gas-phase reaction Ru(CO)4(PMe3) → Ru(CO)3(PMe3) + CO / PBE0-D3(BJ) / initial-state Ru-C bond length for the ligand that is lost 1.922 Å / total WMBO to the leaving ligand 0.84 / relaxed force constant of the dissociating bond 256 N/m / Bader fragment charge of the leaving ligand before dissociation -0.26 e / electronic bond dissociation energy without fragment relaxation 207 kJ/mol
second intermediate in the aqueous cleavage of the Si-O bond of Si(OH)3-OSiH3 (a cluster model of SiO2) by NH2OH (by its O), 3 further explicit waters, etchant at 1 mol/L, associative path; at this point: adduct / ωB97M-V/SMD//B3LYP-D4 / Si(central)–O(leaving) Wiberg index 0.39 / intrinsic atomic orbital (IAO) charge on the Si center 1.87 e / IAO charge on the leaving O -0.85 e